First-principles data

monoclinic Ba2P2S6 (P21/c, monoclinic) by r2SCAN+rVV10 -> magnetic moment per atom 0.00 μB per atom
tetragonal Na5Ba2Sb3 (I4/mmm, tetragonal) by r²SCAN -> density 3.96 g cm⁻³, ΔE vs. competing phases 24 meV/atom, energy of cohesion 2.56 eV per atom
GdPtGe (Pnma) by r²SCAN -> enthalpy of formation -1.17 eV per atom
tetragonal NbP (I41md, tetragonal), (112) surface by r²SCAN -> E_surf 2.21 J/m²